DFT results

intermetallic CuAl6 (I4/mmm, #139), (001) plane strained biaxially by -0.75% by OFR2 → density of states within about 0.2 eV of the Fermi level 0.356 states/eV per atom
barium yttrium lithium telluride (BaYLiTe3) (P21/m, #11) by DFT-HSE06 → volume 34 Å³/atom
NaCuCdS2 (P3m1), at 3 GPa by TASK → mean electron mass 0.27 m_e
intermetallic Fe2CoPd8 (C2/m, #12) by SevenNet-l3i5 (machine-learned potential) → lowest optical phonon at the zone centre (negative if imaginary) 60.36 cm⁻¹
intermetallic Cr2Pt9Cu (I4/mmm, #139), I4/mmm atomic arrangement with 67% mixed pairs by MACE-MPA-0 (machine-learned potential) → bulk modulus 237 GPa
Fe4Mn2SiGe (P4/mmm, #123) by SevenNet-0 (machine-learned potential) → lowest optical phonon at the zone centre (negative if imaginary) 88.54 cm⁻¹
niobium gallium carbide (Nb4GaC3) (P63/mmc, #194), (0001) biaxial strain, ε_∥ = +1.6%, ε_⊥ = 0 by DFT-PBEsol → calculated band gap 0.0 eV
vanadium copper telluride (VCuTe2) (P21/m, #11), ↑↑ spin arrangement by DFT-PBEsol → net moment 0.5 μB/atom
HgMgSe2 (R3m), on the lattice of HgMgS2 by PET-OMat-S (machine-learned potential) (remark: without LO-TO splitting) → top optical phonon 334 cm-1
rubidium gold fluoride (RbAuF6) (R-3, #148) by rSCAN → calculated band gap 2.8 eV
C4H8N2O2Se (P-1, #2), +3% strain along the [010] axis, no transverse cell relaxation by DFT (LDA) → hole mass (harmonic mean over directions) 4.270 m_e
Ge3S4Te2 (P-3m1, #164) by DFT (LDA) → density of states within about 0.2 eV of the Fermi level 0.519 states/eV per atom